Computed values

Task: estimate the RPBE result for a 5-atom cobalt cluster on oxygen-covered Ru(0001) (1/4 monolayer, hcp hollows, 2×2) (before reaction with the surface) (remark: the same calculation in r2SCAN+rVV10 missed its lab check; rests on an intact structure that is metastable against reacting with the surface).
Answer: energy of the heaped or upright form less the flat-lying form 0.13 eV

Task: estimate the r2SCAN+rVV10 result for Sn_2 cluster on α-cristobalite SiO2(101) with 4.9 single silanols per nm² (before reaction with the surface) (remark: this method missed its lab check).
Answer: energy of the heaped or upright form less the flat-lying form 0.13 eV